Calculated properties

DFT-PBEsol run on a single Pd adatom at a close-packed step of Ag(100) (remark: the same calculation in r2SCAN+rVV10 missed its lab check on metal adatoms) finished: adatom binding energy at the foot of the step, relative to the free atom (negative if bound) = -3.817 eV
RPBE run on single Co atom adsorbed at a close-packed step of Rh(100) (remark: the same calculation in r2SCAN+rVV10 missed its lab check on metal adatoms) finished: adatom binding energy at the foot of the step, relative to the free atom (negative if bound) = -4.106 eV
RPBE run on lone Ni adatom at a square-microfaceted A step on Os(0001) (remark: the same calculation in r2SCAN+rVV10 missed its lab check on metal adatoms) finished: adatom binding energy at the foot of the step, relative to the free atom (negative if bound) = -4.756 eV